Simulation summary

Q: What does PBEsol on HSE06 geometries give for a pair made of magnesium incorporated on the aluminum sublattice and titanium incorporated on the aluminum sublattice (Mg_Al–Ti_Al) in AlN (charge -1, spin 1/2, about Cs symmetry, nucleus: N with 2 Al at 1.84 Å, 1 Ti at 1.90 Å and 1 Mg at 2.07 Å, 1.9 Å from the atom with the most spin)?
A: The isotropic ¹⁴N hyperfine coupling a is -3.08 MHz, the axial ¹⁴N hyperfine coupling b (A∥ = a + 2b) is -0.45 MHz, the quadrupole coupling eQVzz/h of ¹⁴N is -0.75 MHz and the net spin on the atom (in its Voronoi cell) is -0.007 electrons.

Task: estimate the PBEsol on HSE06 geometries result for interstitial Ir in beta-Si3N4 (P63/m) (charge +2, spin 1/2, about Ci symmetry, nucleus: N with 3 Si at 1.78 to 1.80 Å and 1 Ir at 2.26 Å, 2.26 Å from the atom with the most spin, mean of 2 alike).
Answer: isotropic ¹⁴N hyperfine coupling a 2.37 MHz, axial ¹⁴N hyperfine coupling b (A∥ = a + 2b) 0.45 MHz, quadrupole coupling eQVzz/h of ¹⁴N 0.90 MHz and net spin on the atom (in its Voronoi cell) 0.004 electrons

Q: What does PBEsol on HSE06 geometries give for a pair made of carbon incorporated on the boron sublattice and magnesium incorporated on the boron sublattice (C_B–Mg_B) in h-BN (at the measured lattice, charge -1, spin 1/2, about C1 symmetry, nucleus: N with 1 C at 1.41 Å and 2 B at 1.43 to 1.46 Å, 1.41 Å from the atom with the most spin) (remark: this charge is never the stable one)?
A: The isotropic ¹⁴N hyperfine coupling a is -2.43 MHz, the axial ¹⁴N hyperfine coupling b (A∥ = a + 2b) is 0.63 MHz, the quadrupole coupling eQVzz/h of ¹⁴N is 1.75 MHz and the net spin on the atom (in its Voronoi cell) is 0.019 electrons.

Task: estimate the DD-PBE0 on HSE06 geometries result for a pair made of manganese incorporated on the gallium sublattice and oxygen incorporated on the nitrogen sublattice (Mn_Ga–O_N) in GaN (charge 0, spin 5/2, about Cs symmetry, nucleus: N with 3 Ga at 1.90 to 1.92 Å and 1 Mn at 2.05 Å, 2.05 Å from the atom with the most spin, mean of 3 alike).
Answer: isotropic ¹⁴N hyperfine coupling a 0.92 MHz, axial ¹⁴N hyperfine coupling b (A∥ = a + 2b) 0.34 MHz, quadrupole coupling eQVzz/h of ¹⁴N -1.39 MHz and net spin on the atom (in its Voronoi cell) 0.069 electrons

Q: What does PBEsol on HSE06 geometries give for a pair made of nitrogen incorporated on the oxygen sublattice and an aluminum vacancy defect (N_O–Vac_Al) in theta-Al2O3 (charge +1, spin 1/2, on the Al site with 4 O at a mean 1.77 Å and the O site with 3 Al at a mean 1.83 Å, about C1 symmetry, nucleus: N with 1 O at 1.20 Å, part of the defect and with the most spin)?
A: The isotropic ¹⁴N hyperfine coupling a is 10.5 MHz, the axial ¹⁴N hyperfine coupling b (A∥ = a + 2b) is 39.7 MHz, the quadrupole coupling eQVzz/h of ¹⁴N is 5.79 MHz and the net spin on the atom (in its Voronoi cell) is 0.679 electrons.

Task: estimate the DD-PBE0 on HSE06 geometries result for a pair made of fluorine incorporated on the oxygen sublattice and phosphorus incorporated on the silicon sublattice (F_O–P_Si) in sinoite (Si2N2O) (charge +1, spin 1/2, about C1 symmetry, nucleus: N with 1 P at 1.65 Å and 2 Si at 1.77 to 1.78 Å, 1.65 Å from the atom with the most spin).
Answer: isotropic ¹⁴N hyperfine coupling a 17.1 MHz, axial ¹⁴N hyperfine coupling b (A∥ = a + 2b) 7.64 MHz, quadrupole coupling eQVzz/h of ¹⁴N -2.78 MHz and net spin on the atom (in its Voronoi cell) 0.133 electrons